Simulation summary

rev-vdW-DF2 gives Ru(PF₃) adsorbed on Ru(0001) with an O precoverage of 9.8 nm⁻² (1.02 nm² cell) (remark: this method missed its lab check on clean surfaces) a formation energy (against Ru(s), HF(g), PH3(g) and H2(g)) of -0.88 eV.